isolated slab with 8 metal-atom layers built from bulk ferroelectric Pca21 ZrO2 in the (101) orientation, P ∥ c, NH2⁻(ads) on the P+ face and H⁺(ads) on the P− face, 1 of each per 37 Å² cell by r2SCAN on r2SCAN+rVV10 geometries (remark: not checked against measurements; the bare film is only metastable) → energy of reaction of the pristine film with NH3, per charge pair formed on its faces (negative if exothermic) -2.503 eV
a free-standing (101) film of 8 cation layers cut from polar orthorhombic (Pca21) Hf0.5Zr0.5O2, polar axis c, Hf and Zr in alternate planes, with 1 × (NH2⁻ added on the positive face and H⁺ added on the negative face) per 37 Å² cell by PBEsol on r2SCAN+rVV10 geometries (remark: not checked against measurements; the bare film is only metastable) → energy of reaction of the pristine film with NH3, per charge pair formed on its faces (negative if exothermic) -2.333 eV
isolated slab with 8 metal-atom layers built from bulk ferroelectric Pca21 HfO2 in the (011) orientation, polar axis [001], coverage of 4 H2O per 37 Å² on each face, with 1 H⁺ per 37 Å² shifted from the positive face to the negative face by one-shot HSE06 on r2SCAN+rVV10 orbitals and geometries (remark: not checked against measurements; the bare film is only metastable) → ΔE per cell for H2O uptake by the bare film (ΔE < 0 is favorable) -9.529 eV
isolated Al2O3(001) slab of 6 cation layers built from the θ phase (C2/m), hkl for a 11.8 × 2.9 × 5.6 Å cell, 2×1 in-plane cell, +2 HCl per face per 34 Å² by r2SCAN+rVV10 (remark: not checked against measurements) → reaction energy per HCl taken up by the bare film (negative if exothermic) -2.405 eV